Calculated properties

MgBC in P$\bar{6}$m2, No. 187 / PET-OMat-S (machine-learned potential) / volume 8.8 Å³ per atom
ordered Mg$_{0.75}$Zn$_{0.25}$O in C2/m, No. 12 / PBE / volume 9.7 Å³ per atom
3R-MoSe$_{2}$ in R3m, No. 160 / MACE-MPA-0+D3(BJ) (machine-learned potential) / volume 20.2 Å³ per atom
Al4SbPAs2 in Pm / GFN1-xTB (tight binding) / volume 22.3 Å³ per atom
Ba$_{2}$TiSnO$_{6}$ in Fm$\bar{3}$m, No. 225 / MACE-MPA-0+D3(BJ) (machine-learned potential) / volume 13.5 Å³ per atom
Pt3IrSi4 in Cm / PET-OMat-S (machine-learned potential) / volume 15.1 Å³ per atom
L12 Fe3Ni in Pm-3m / PBE / volume 11.6 Å³ per atom
ordered Mg$_{0.75}$Cd$_{0.125}$Hg$_{0.125}$F$_{2}$ in C2/m, No. 12 / PBEsol / volume 12.1 Å³ per atom
WMo4 in C2/m / PBE / volume 15.8 Å³ per atom
LiAuSn$_{2}$ in P$\bar{3}$m1, No. 164 / PBEsol / volume 21.8 Å³ per atom
HfTi$_{2}$Nb$_{3}$N$_{6}$ in C2/m, No. 12 / PBEsol / volume 10.3 Å³ per atom
PdAuSn$_{2}$ in P$\bar{3}$m1, No. 164 / PBE / volume 22.1 Å³ per atom
TaZrTi2Si4 in Pm / PET-OMat-S (machine-learned potential) / volume 15.7 Å³ per atom
CsSrBr$_{2}$Cl in Pm, No. 6 / PBEsol / volume 39.4 Å³ per atom
InGa3P3As in Amm2 / PET-MAD-S 1.6 (machine-learned potential) / volume 22.2 Å³ per atom
Ge4SnSiN8 in Pm / PBEsol / volume 12.7 Å³ per atom
KRbZrF$_{6}$ in P$\bar{3}$m1, No. 164 / vdW-DF / volume 18.1 Å³ per atom
PtNiGeSi in Pmn2$_{1}$, No. 31 / PBEsol / volume 14.1 Å³ per atom
PdNiSi$_{2}$ in Pmc2$_{1}$, No. 26 / PBEsol / volume 13.2 Å³ per atom
RuPdSi$_{4}$ in R$\bar{3}$m, No. 166 / MACE-MPA-0 (machine-learned potential) / volume 15.8 Å³ per atom
ordered SrSe$_{0.5}$S$_{0.5}$ in P4/mmm, No. 123 / PET-OMAD-S+D3(BJ) (machine-learned potential) / volume 27.1 Å³ per atom
ordered PbS$_{0.5}$Se$_{0.5}$ in R$\bar{3}$m, No. 166 / PBE / volume 28.5 Å³ per atom
CeNi$_{2}$GaAs in Fmm2, No. 42 / PBEsol / volume 16.0 Å³ per atom
ordered Sn$_{0.5}$Ge$_{0.5}$S$_{0.5}$Se$_{0.5}$ in Pmc2$_{1}$, No. 26 / PET-OMat-S (machine-learned potential) / volume 25.2 Å³ per atom
ordered SrZr$_{0.5}$Ti$_{0.5}$O$_{3}$ in I4/m, No. 87 / r²SCAN+D3(BJ)-ATM / volume 12.8 Å³ per atom
PdCuSiGe$_{3}$ in R3m, No. 160 / r²SCAN+rVV10 / volume 16.8 Å³ per atom
In$_{6}$Se$_{5}$S in Cm, No. 8 / SevenNet-0+D3(BJ) (machine-learned potential) / volume 29.2 Å³ per atom
HfNb$_{2}$Zr$_{3}$C$_{3}$N$_{3}$ in P31m, No. 157 / PBE / volume 12.0 Å³ per atom
ordered Al$_{0.25}$In$_{0.25}$Ga$_{0.5}$As in Pm, No. 6 / PBE / volume 25.0 Å³ per atom
ordered Zr$_{0.5}$Ti$_{0.5}$Si$_{2}$ in Pm, No. 6 / PBEsol / volume 15.1 Å³ per atom
CuAu-ordered Ga2AsP in P-4m2 / SCAN / volume 21.4 Å³ per atom
AgAlSeS in I2$_{1}$2$_{1}$2$_{1}$, No. 24 / MACE-MPA-0 (machine-learned potential) / volume 23.5 Å³ per atom